Compound, Space group, Theory, Crystal density [g/cm3], Average nearest-neighbor distance [Å], Lattice constant a [Å], Cell parameter along the c axis [Å], Average nearest-neighbor distance around Fe (CN = 13) [Å]
HfVFeNi, "P4mm, no. 99", r²SCAN, 10.58, 2.516, 2.887, 6.480, 2.688